Compound & Case & Functional & Remark & Result \\
\hline
hydroxylated (101) face of α-cristobalite SiO2 with 4.9 OH nm⁻² present as single silanols & band of the bend of OH bonded to Si (mixed with the Si-O stretch of OH bonded to Si; motion of the slab's own bonds; the lower in wavenumber of 2 such; one mode per cell) at the reacting site before the step O-SiMe3* + WF6 → O-WF5* + SiMe3F (earlier: SiMe3(NMe2) binds at O-H and loses NMe2 as HNMe2), lateral cell size 1.6 nm² & rev-vdW-DF2 & such values missed their lab check in r2SCAN+rVV10 & harmonic wavenumber 866 cm-1 \\
hydroxylated m-HfO2(-111) with 2.3 terminal and 2.3 bridging OH groups per nm² & band of the Hf-O stretch of O bonded to Hf and Si (mixed with the antisymmetric Hf-O stretch of O bonded to three Hf and Si; Si-O stretch of O bonded to three Hf and Si; one mode per cell) at the reacting site after the step O-H* + Si(nPr)Cl3 → O-Si(nPr)Cl2* + HCl, lateral cell size 1.3 nm² & r²SCAN+rVV10 & such values missed their lab check in r2SCAN+rVV10; the product may have lower forms & harmonic wavenumber 621 cm-1; harmonic wavenumber with D in place of H 620 cm-1 \\
fully passivated Si(100)-2×1 with one NH2 on each dimer atom along one side of the row and one H on each along the other & gain peak (mostly the Si-H stretch of SiH bonded to three Si) in the infrared difference spectrum (after less before, reacting groups only, field normal to the surface, 20 cm-1 line width) of the step N-H* + Hf(NEtMe)4 → N-Hf(NEtMe)3* + HNEtMe, lateral cell size 1.2 nm² & r²SCAN+rVV10 & the product may have lower forms & harmonic wavenumber 2181 cm-1 \\
GaN & Mn-Be pair (Mn_Ga–Be_i), charge +1, Cs symmetry, local vibrational mode: the 2nd highest of 7 & PBEsol at r²SCAN's lattice & - & harmonic wavenumber 775 cm-1 \\